Calculations on the (110) surface of AsBiGa2 (I-42d, tetragonal) (10.6 Å thick film) with HSE12s+SOC yield an ionization energy of 4.58 eV. Calculations on an Ir(Rh) center in Al5Co4Rh (P4/mmm, tetragonal) (substitution level 1/4) with DFT (PBEsol) yield a density of states within about 0.4 eV of the Fermi level of 0.464 states/eV per atom, a spin polarisation near the Fermi level of 1.37 %, a net spin moment of the cell of 0.261 μB and a largest spin moment on one atom of 0.052 μB. With AK13, we obtain for ordered Hf0.5Zr0.25Ti0.25PtS4 (C2/m, monoclinic) a hole mass (harmonic mean over directions) of 1.133 m_e. Calculations on the (010) surface of AgLa2NiZn (P2_1/m, monoclinic) (6.7 Å thick film) with r2SCAN meta-GGA yield a work function of 3.13 eV. Calculations on a neutral V(Sn) center in Cd5Se8Sn3 (R-3m, rhombohedral) (supercell size: 32 atoms) with DFT-LDA yield a density of states within about 0.4 eV of the Fermi level of 0.223 states/eV per atom. Calculations on Nb3Pd2 (I4/mmm, tetragonal) with optB88-vdW yield a density of states within about 0.4 eV of the Fermi level of 0.756 states/eV per atom. With BEEF-vdW, we obtain for ordered AgAl0.5Ga0.5S0.5Se1.5 (P1, triclinic) (remark: doubtful: it includes the strain energy of another functional's geometry) an energy of mixing from Ag2Al2SSe3 and Ag2Ga2SSe3 in the C2 structure of 1.614 meV/atom. With WC, we obtain for a neutral Pd(Y) center in Ga2PdY (Cmcm, orthorhombic) (supercell size: 32 atoms) a density of states within about 0.4 eV of the Fermi level of 0.453 states/eV per atom. Calculations on the (10-10) surface of Ag3In2La (P6_3/mmc, hexagonal) (4.1 Å thick film) with DFT (PBEsol) yield a density of states within about 0.2 eV of the Fermi level of 0.905 states/eV per atom. With DFT (PBEsol), we obtain for the (110) surface of RbK2H2F (I4/mmm) (11.2 Å film) an ionization energy of 3.58 eV. With HSE06 hybrid DFT, we obtain for the (110) surface of Co3In2O8 (C2/m) (4.9 Å film) (remark: doubtful) an ionization energy of 6.94 eV. With r2SCAN meta-GGA, we obtain for a C(N) center (site 2 of 6) in Ga5N6Sc (P3m1, trigonal) (substitution level 1/18) a net spin moment of the cell of 1 μB and a largest spin moment on one atom of 0.370 μB. Calculations on arsenopyrite-type rhodium diantimonide with r2SCAN meta-GGA yield a mean distance from Rh to its 6 nearest neighbours of 2.648 Å. Calculations on Br2Cs2I4U (I4/mmm, tetragonal) with r2SCAN meta-GGA yield a theoretical band gap of 0.24 eV. With HSE06 hybrid DFT, we obtain for the (010) surface of CuCdGaS3 (Cm) (5.7 Å film) an electron affinity of 3.59 eV. With PET-OMat-S (machine-learned potential), we obtain for a neutral V(P) center (site 2 of 2) in P3S4Y8 (C2/m, monoclinic) (30-atom cell, chemical potentials of the pure elements) a defect formation energy of 3.60 eV.